Calculated properties

According to rVV10, C6H16O14 (P-1, #2) has a d_max from H to its first coordination shell of 1.016 Å. According to r2SCAN+D3(BJ), C3H5N9 (P-1, #2) (pressure: 4.5 GPa) has a d_max from H to its first coordination shell of 1.088 Å and a ΔV/V0 of -15.93 %. At the HSE06+D3 level, C8H8ClNO6 (P-1) shows a d_max from H to its first coordination shell of 1.086 Å. At the HSE06+D3 level, C10H12N2O8S2 (P-1, #2) (-1% biaxial strain parallel to (001)) shows a d_max from H to its first coordination shell of 1.081 Å.